When a (100) slab of tetragonal Co3Pd intermetallic in I4/mmm, no. 139 (3.6 Å film) is calculated with hybrid DFT (HSE06) (remark: doubtful: the run may have ended in a false, metastable or unconverged electronic or spin state), the net magnetic moment μ is 1.6 μB per atom. We ran DFT (r2SCAN) on a (101) slab of tetragonal FeRh3Al2 intermetallic in P4/mmm, no. 123 (11.2 Å film) and found that its net magnetic moment μ is 0.7 μB per atom. When the (100) surface of SrCrMn2F8 in Cmmm (7.0 Å film) is calculated with HSEsol (remark: not the ground state), the net magnetic moment μ is 1.2 μB per atom. When tetragonal RhCo4Ga5 intermetallic in P4/mmm, no. 123 is calculated with HISS, the net magnetic moment μ is 0.4 μB per atom. When the orthorhombic Gd2B3C2 (010) surface in Cmmm, no. 65 (6.8 Å film) is calculated with hybrid DFT (HSE06), the net magnetic moment μ is 2.1 μB per atom. When a sheet of VSCl in C2/m (2 layers) is calculated with rVV10, the net magnetic moment μ is 0.2 μB per atom. When a (110) slab of tetragonal Mn5FeCo4 intermetallic in P4/mmm, no. 123 (4.0 Å film) is calculated with DFT (r2SCAN), the net magnetic moment μ is 3.1 μB per atom. When Ti2MoCo in P4/mmm is calculated with DFT (LDA), the net magnetic moment μ is 0.0 μB per atom. When TaRu2Fe in Fm-3m is calculated with DFT (LDA), the net magnetic moment μ is 1.1 μB per atom. When the (11-20) surface of NbV2C2 in R-3m (7.5 Å film) is calculated with DFT (LDA), the net magnetic moment μ is 0.1 μB per atom. We ran HSE12 on the orthorhombic CrAsTe (100) surface in Pca21, no. 29 (12.6 Å film) and found that its net magnetic moment μ is 1.0 μB per atom. When Fe4CoPt3 in I4/mmm is calculated with hybrid DFT (HSE06) (remark: doubtful: the cells may be in different spin or electronic states, so their differences needn't come from the stated change), the net magnetic moment μ is 2.1 μB per atom.